Calculated properties

We ran DFT-PBEsol on Bi at the Σ13 (510)[001] symmetric tilt grain boundary in bcc Mo (areal solute density 1/0.76 nm⁻²) (remark: only its sign in r2SCAN was checked against measurements) and found that its Rice-Wang change in the work of separation per solute atom (negative if embrittling) (solute left where the cleavage finds it) is -2.46 eV.
When an O atom (bonded to 4 Hf at 2.10 to 2.33 Å; 2.4 Å from the defect's centre; 4.1 Å into the monoclinic HfO2(010) from the electrode's outer plane) at H on O's site (1.8 Å into the monoclinic HfO2(010) from the electrode's outer plane) in a stack of monoclinic HfO2(010) sandwiched between Mo(110) electrodes is calculated with LAK ΔSCF on r2SCAN geometries (remark: atoms' shifts narrowly missed their lab check; one small model of the interface; atoms move off their sites; the oxide's binding energies are probably too high), the core-level O 1s binding energy (from the Fermi level, calibrated to one measured line) is 531.10 eV.
When nitrogen incorporated on the oxygen sublattice (N_O) in ordered Hf0.5Zr0.5O2 in Pc (O site, CN = 2 Hf + 1 Zr, ⟨d⟩ = 2.11 Å, M = 0 μB (q = +1) and 1 μB (q = 0)) is calculated with DFT-r2SCAN (remark: a lower electronic state was found; one charge is never the lowest (negative U); one vibration describes it poorly; such values missed their lab check), the Huang Rhys factor (charge +1, from the geometry of charge 0) is 28, the effective phonon energy (charge +1, along the +1/0 configuration coordinate) is 52 meV and the effective phonon energy (charge 0, along the +1/0 configuration coordinate) is 36 meV.
We ran rev-vdW-DF2 on subsurface interstitial O under the TiN(100) surface (1.4 O atoms/nm², most stable site 2.15 to 4.3 Å deep) and found that its vibrational frequency of O in the fixed host (lowest of three modes) is 627 cm⁻¹, its vibrational frequency of O in the fixed host (middle of three modes) is 684 cm⁻¹ and its vibrational frequency of O in the fixed host (highest of three modes) is 703 cm⁻¹.
When zirconium incorporated on the silicon sublattice paired with sulfur incorporated on the oxygen sublattice (Zr_Si–S_O) in α-quartz SiO2 in P3_221 (charge -1, spin 1/2, about C1 symmetry, nucleus: Si with 3 O at 1.63 Å and 1 S at 2.02 Å, 3.37 Å from the atom with the most spin) is calculated with PBEsol on HSE06 geometries, the net spin on the atom (in its Voronoi cell) is 0.055 electrons.
When Sb substituting for Si at the metastable form of the coincidence interface of Si-terminated NiSi2(111) with N-terminated TiN(111) (one solute atom per 0.88 nm², with TiN strained -2.8% and -2.8% to fit a 7:12 surface-cell match at 10.9° rotation) is calculated with DFT-r2SCAN (remark: this method missed its lab check; an idealized interface, with no sites tried inside the TiN; the clean interface may be only metastable; the fracture surfaces are metastable; the conductor would break within itself first), the Rice-Wang change in the work of separation per solute atom (negative if embrittling) (solute on the TiN fracture surface) is -2.11 eV and the change in the work of separation per area (solute on the TiN fracture surface) is -0.38 J/m².
We ran RPBE//r2SCAN+rVV10 on the etch step (*Si)GeH3 → *SiH + GeH2(g) (GeH2 leaving; once the site has reacted with 2 H2) on H-terminated Si0.5Ge0.5(100)-(2×1) with one H per dimer atom (site: Ge, initial bonds (Å): H 1.53, H 1.53, H 1.54, Si 2.40, bonds broken: 1.53 and 2.40 Å, cell area: 1.22 nm²) (remark: r2SCAN+rVV10 missed its lab check on desorption; may include the relief of strain in an etched pit; one random arrangement of the alloy) and found that its reaction energy (to the separated products) is 1.12 eV.
When the etch step (*Ge)3GeF + H(g) → (*Ge)2GeHF + *Ge• (H• breaking the Ge-Ge back bond) on Ge(111), with one F on each top Ge atom (1.25 nm² cell) is calculated with RPBE//r2SCAN+rVV10 (remark: not checked against measurements; a structure isn't fully relaxed), the reaction energy (from the separated reactants to the product) is -0.97 eV.
We ran optB88-vdW//rev-vdW-DF2 on the reaction HI* → H* + I* on Ru(0001) precovered with 1.3 cod per nm² (1.59 nm² cell, cod: 1,5-cyclooctadiene) (remark: not checked against measurements) and found that its reaction energy (each species adsorbed separately) is -2.34 eV.
When [Mo(H2O)6]³⁺(aq) + C5H7O2⁻(aq) ⇌ [Mo(C5H7O2)(H2O)4]²⁺(aq) + 2 H2O (ligand, in any protonation state: acetylacetonate) is calculated with PBE0-D3(BJ)/SMD//B3LYP-D4 with 12 explicit outer waters (remark: the same calculation in ωB97M-V/SMD missed its lab check; the method's mean absolute error on like measurements is 3.3 log units), the log10 of the binding constant at 25 °C is 17.2.
When Al–CH3CH(CH2)CH3 bond scission in adsorbed Al(CH3CH(CH2)CH3)2(EtCp) giving Al(CH3CH(CH2)CH3)(EtCp)* + CH3CH(CH2)CH3* on Ni2Al3(10-11) with Al termination is calculated with harmonic transition-state theory on r2SCAN+rVV10//rev-vdW-DF2 (remark: the same calculation in rev-vdW-DF2 missed its lab check on barriers; the barrier may be too low, as DFT didn't follow the whole path), the log10 of the reaction probability per collision from the gas (300 °C) is 0.0.
We ran rev-vdW-DF2 on the P adatom on the mixed Al/Ru-terminated RuAl(110) surface (1.3 × 10¹⁴ P atoms/cm², lowest-energy position) and found that its height of P above the clean surface's top atoms is 1.63 Å, its distance from P to the nearest Ru is 2.22 Å, its distance from P to the nearest Al is 2.70 Å and its Bader charge of P is -0.32 e.
We ran optB86b-vdW on r2SCAN geometries on vacancy-assisted manganese migration in iridium oxide IrO2 in P4_2/mnm (replacing iridium, with an iridium-site vacancy as its partner) (remark: not checked against measurements; a saddle isn't fully relaxed; a lower path may be missing; activation energies built on it missed their lab check) and found that its migration barrier (in all three dimensions) is 4.18 eV and its top of the highest hop in which the guest moves (above the lowest guest-vacancy pair) is 2.88 eV.
When a surface O atom (bonded to 2 Zr, and to Hf of the adsorbate; 0.1 Å above the adsorbate-free surface's top heavy atom) beside the adsorbed product of the step Hf(NMe2)3* → Hf(NMe2)2* + NMe2* (earlier: Hf(NMe2)4 dissociates at its bond to NMe2) on clean m-ZrO2(-111) (surface coverage 0.75 nm⁻²) is calculated with PBEsol ΔSCF on r2SCAN+rVV10 geometries (remark: its lab check passed, but had no case like this; the product may have lower forms), the core-level O 1s binding energy (from the vacuum level of the adsorbate-free surface, calibrated to one measured line) is 535.35 eV and the core-level O 1s binding-energy shift (relative to the substrate's own line) is 0.02 eV.
When oxygen incorporated on the nitrogen sublattice paired with magnesium incorporated on the boron sublattice (O_N–Mg_B) in BN in F-43m (charge 0, atom: Mg with 1 O at 1.81 Å and 3 N at 1.82 Å, part of the defect) is calculated with r2SCAN ΔSCF (remark: such values missed their lab check, which had only other elements; the frozen core may make Mg's shifts 10 to 20% too large), the core-level Mg 2p binding-energy shift (relative to Mg on B's site at charge -1) is 1.43 eV, the initial-state part of the Mg 2p shift (relative to Mg on B's site at charge -1) is 1.33 eV and the final-state (screening) part of the Mg 2p shift (relative to Mg on B's site at charge -1) is 0.10 eV.
We ran HSE06 on r2SCAN+rVV10 geometries on polar o-Hf0.5Zr0.5O2 with 6.25% of the cations replaced by Sr and 3.12% of the O sites left vacant as compensation ((111) film with εxx = εyy = +2% in the film plane, one Hf15Zr15Sr2O62 SQS supercell, homogeneous reversal, former spacer layers carrying the polarization afterwards and former polar layers acting as spacers) and found that its calculated band gap (at the transition state) is 5.42 eV.
When a Zn atom (bonded to 4 O; 3.82 Å from the defect) at an O vacancy with one H 2.3 Å away (charge -1; as H on metal; the missing O was bonded to 1 In and 3 Zn; the metals nearest to the vacant site are In at 1.9 Å, Zn at 2.0 Å, Zn at 2.2 Å, Zn at 2.2 Å and In at 3.0 Å) in amorphous In-Zn-O with In:Zn = 1:1 is calculated with DFT-r2SCAN (remark: not checked against measurements; a learned potential made the glass; it may ionize in a larger cell; metals trap two of the electrons, and in HSE06 such forms are almost never as stable as charge +1; without the cell's charged background, about 0.2 eV higher per unit of positive charge; with the core hole its sign may differ), the initial-state Zn 1s binding-energy shift (relative to its element's mean in the defect-free film) is -0.42 eV and the initial-state Zn 1s binding-energy shift (relative to the same atom without the defect) is 0.00 eV.
When interstitial oxygen in amorphous InGaZnO4 (at a site where it rests at charge 0 as a peroxide ion, with O bonded to Ga at 2.04 Å, Zn at 2.16 Å, In at 2.27 Å, and O bonded to Ga at 2.06 Å, Ga at 2.15 Å, In at 2.42 Å) is calculated with HSE06 (relaxed in HSE06) (remark: a learned potential made the glass; not checked against measurements, and a related check on crystals missed; one site in one model; includes a lasting rearrangement of the glass; a lower form of another sort isn't counted), the transition level below conduction band (-1/-2) is 1.49 eV and the transition level above valence band (-1/-2) is 1.15 eV.
We ran rev-vdW-DF2 on IrCl(CO)3 adsorbed on Si-terminated IrSi(011) (axes b < a < c) precovered with 7.6 Cl per nm² (1.57 nm² cell) (remark: a bond is so stretched that an adsorbate may be little more than its pieces; the layer rearranges into a higher form than its reference, and a lower one may exist; an adsorbed state may be short-lived; it may split as it lands) and found that its shortest bond from adsorbate Ir to surface Si is 2.36 Å, its shortest bond from adsorbate Ir to surface Ir is 2.87 Å, its shortest bond from adsorbate C to surface Ir is 2.06 Å, its shortest bond from adsorbate Cl to surface Si is 2.15 Å, its longest Ir-C bond length within the adsorbate is 2.04 Å and its longest C-O bond length within the adsorbate is 1.19 Å.
When an N atom (in C8H24N4Ta; bonded to 2 C and Ta, and to Zn of the surface) of the adsorbed product of the step O-H* + Ta(NMe2)5 → O-Ta(NMe2)4* + HNMe2 on hydroxylated wurtzite ZnO(0001) surface with 5.6 OH per nm² in bridge sites (surface coverage 0.92 nm⁻²) is calculated with r2SCAN on r2SCAN+rVV10 geometries (remark: the slab has an unscreened polarization field; the product may have lower forms), the Bader charge of N (ground state) is -1.23 e, the Bader charge of N (with the core hole, counting its charge) is -1.18 e and the adsorbate's gain of Bader electrons with the core hole (which overstates the charge transfer) is 0.24.
We ran DLPNO-CCSD(T)/CBS//B3LYP-D4 plus ωB97M-V/SMD solvation on the reaction S(O)2(OH)(OOH) + GeH(OH)(GeH3)2 → H2SO4 + GeH(OH)(GeH3)(OGeH3) in aqueous solution (pure water as a continuum only, non-dissociated solutes at 1 mol/L) (remark: checked against only a few measurements) and found that its Gibbs energy of reaction at 25 °C is -393.5 kJ/mol.
When 2H-MoS2:Ge (P63/mmc, [Ge] = 7.7×10²⁰ cm⁻³, 2.08% of S sites) (bulk layered material, ordered neutral dopants, lattice constants fixed at pristine r2SCAN+rVV10 values, SOC neglected) is calculated with r2SCAN on r2SCAN+rVV10 geometries (remark: not checked against measurements; the valence band edge is ill-defined), the shift on doping of the lowest level into which the valence band edge splits is -0.231 eV, the spectral weight of the lowest level into which the valence band edge splits is 40 %, the shift on doping of the second-lowest level into which the valence band edge splits is 0.289 eV and the spectral weight of the second-lowest level into which the valence band edge splits is 57 %.
We ran r2SCAN-D4/SMD//B3LYP-D4 with 12 explicit outer waters on the aqueous equilibrium [Cr(C3H2O4)(H2O)4]⁺ ⇌ [Cr(C3H2O4)(OH)(H2O)3] + H⁺ (ligand, in any protonation state: malonate) (remark: the same calculation in ωB97M-V/SMD missed its lab check; the method's mean absolute error on like measurements is 2.6 log units) and found that its pKa at 25 °C is 5.7.
We ran LAK with a full core hole on r2SCAN geometries on an O atom (neighbours Ga at 1.82 Å (which has 4 O), Zn at 2.00 Å (5 O), Zn at 2.01 Å (4 O), Zn at 2.41 Å (5 O)) in a-InGaZnO (In:Ga:Zn = 1:3:6) (sample 8, generated by quenching, no defect introduced, smeared by 1 eV, energy axis anchored to the peak position measured for ZnO) (remark: not checked against measurements; a learned potential made the glass) and found that its peak cross-section of the O K-edge absorption (1st of 4 peaks) is 0.99 Mb, its peak cross-section of the O K-edge absorption (2nd of 4 peaks) is 0.91 Mb, its peak cross-section of the O K-edge absorption (3rd of 4 peaks) is 0.45 Mb and its peak cross-section of the O K-edge absorption (4th of 4 peaks) is 0.42 Mb.
When a Ga atom (bonded to 5 O; to 6 O without the defect; 1.86 Å from the defect) at an O vacancy (charge +2; the missing O was bonded to 3 Ga; nearest metals Ga at 1.9 Å, Ga at 1.9 Å, Ga at 2.0 Å, Ga at 3.1 Å and Ga at 3.2 Å) in a-Ga2O3 is calculated with HSE06 on r2SCAN geometries (remark: such values missed their lab check; a learned potential made the glass), the quadrupole coupling C_Q of ⁷¹Ga is 19.8 MHz.
When the aqueous conversion of [MoO(SO4)(OH)(H2O)3] (distorted octahedral, doublet, ligand bound by 1 sulfuryl O) to [MoO(SO4)(OH)(H2O)2] (octahedral, doublet, ligand bound by 2 sulfuryl O) (balanced by liquid water; ligand, in any protonation state: sulfate) is calculated with PBE0-D3(BJ)/SMD//B3LYP-D4 with no outer waters (remark: not checked against measurements), the standard Gibbs energy change at 25 °C is 7.1 kJ/mol.
We ran HSE06 on r2SCAN geometries on a Ga atom (bonded to 4 O; to 5 O without the defect; 2.79 Å from the defect) at an O vacancy (charge 0; the missing O was bonded to 1 In and 2 Ga; nearest metals In at 1.7 Å, Ga at 1.8 Å, Ga at 2.8 Å, Ga at 3.1 Å and In at 3.3 Å) in amorphous In-Ga-O with In:Ga = 1:2 (remark: such values missed their lab check; a learned potential made the glass; includes a lasting rearrangement of the glass) and found that its quadrupole coupling C_Q of ⁷¹Ga is -33.4 MHz.
When interstitial He in CoSi in P213 (another low site, He next to 3 Si and 4 Co, 1.66 Å from the nearest ideal Si site) is calculated with DFT-r2SCAN, the shortest He-Si distance is 1.88 Å and the shortest He-Co distance is 2.09 Å.
When SiH3N(CH3)2 adsorbed on a silicon-terminated NiSi2(111) slab precovered with 15.6 nickel atoms per nm² (slab cell with a surface area of 1.15 nm²) is calculated with optB88-vdW//rev-vdW-DF2 (remark: the same calculation in rev-vdW-DF2 missed its lab check on clean surfaces; it binds differently on the clean surface), the change in adsorption energy from the clean surface (positive if weaker) is -1.23 eV.
We ran r2SCAN+rVV10 on the ligand transfer F* + Al(C2H5)3 → C2H5* + AlF(C2H5)2, which hands C2H5 to a top In atom (originally bonded to 6 F) on InF3 (01-12) (1.17 nm² slab cell) and found that its length of the new C-In bond in the product is 2.16 Å.
When molybdenum incorporated on the indium sublattice (Mo_In) in c-In2O3 (C2-symmetry In site, charge +2, N↑ − N↓ = 1, free carriers not scattering phonons, 1e20 cm⁻³ defects) is calculated with HSE06 (partly with r2SCAN force constants) + T-matrix and Boltzmann transport (remark: the same calculation in r2SCAN missed its lab check on dopants that give free carriers; the defect's scattering is probably a little low; leaves out scattering by the defect's spin or reorientation), the lattice thermal conductivity at 300 K (free paths limited by boundaries to 20 nm) is 3.41 W/(m K), the lattice thermal conductivity at 300 K (free paths limited by boundaries to 100 nm) is 5.49 W/(m K) and the lattice thermal conductivity at 300 K (free paths limited by boundaries to 1000 nm) is 9.11 W/(m K).
When the reaction Ir(cod)Cp(g) + 23/5 N2H4(g) → Ir(s) + 46/5 HCN(g) + 11/2 H2(g) + 19/5 CH4(g) (cod: 1,5-cyclooctadiene) is calculated with rev-vdW-DF2 (remark: this method missed its lab check, putting depositions too far uphill), the electronic reaction energy is 6.48 eV, the reaction free energy with each gas at 1 bar (200 °C) is -5.00 eV, the reaction free energy with each gas at 1 bar (300 °C) is -6.94 eV and the reaction free energy with each gas at 1 bar (400 °C) is -8.89 eV.